First-principles data

- Ti3C2V in P63/mmc: SevenNet-0 (machine-learned potential) bulk modulus 134 GPa
- Nb2Ni3Co in R-3m: r2SCAN-L density of states within about 0.2 eV of the Fermi level 1.573 states/eV per atom
- InNbO4 in I-4m2: HSE06 theoretical smallest direct gap 3.873 eV
- Ge8SiC in Imm2, -3.6% biaxial strain in the (001) plane, other dimensions held: r2SCAN density of states within about 0.2 eV of the Fermi level 0.045 states/eV per atom, energy relative to the unstrained cell 35.65 meV/atom, mean in-plane stress, positive in tension -8.562 GPa
- Cd2SbI in I-42d: PBEsol (remark: doubtful) mean electronic relative permittivity 9.054, long-wavelength refractive index (mean over directions) 3.009
- rocksalt ZnS in Fm-3m: WC theoretical band gap 0.00 eV; vs lab value: ZnS (phase not stated): band gap 3.66 eV (direct, bulk)
- MoN in P63/mmc, under 6 GPa pressure: PBEsol phonon-limited resistivity at 300 K 13.5 μΩ cm
- ZnSiAs2 in R3m: LDA (remark: doubtful: it includes the strain energy of another functional's geometry) formation energy -0.08 eV/atom; vs lab value: ZnSiAs2 (I-42d): formation enthalpy -92.9 kJ/mol
- Nb4Co3Ir in I4/mmm: r2SCAN+SOC theoretical band gap 0.00 eV
- YAl2CNO in R-3m: MACE-MPA-0 (machine-learned potential) shear modulus (Hill average) 104.1 GPa, Young's modulus (Hill average) 253.4 GPa, elastic constant C11 293.8 GPa, elastic constant C12 99.12 GPa, elastic constant C13 72.23 GPa, elastic constant C33 272.3 GPa
- InAl4Sb5 in I-4m2: MACE-MPA-0 (machine-learned potential) elastic constant C44 30.57 GPa, Poisson's ratio (Hill average) 0.298, Vickers hardness (empirical estimate) 3.530 GPa, longitudinal speed of sound in a polycrystal 4.275 km/s, transverse speed of sound in a polycrystal 2.292 km/s, elastic Debye temperature 242.5 K
- Pt2MgGa in P4/mmm, fixed Pt2AgGa cell: WC theoretical band gap 0.00 eV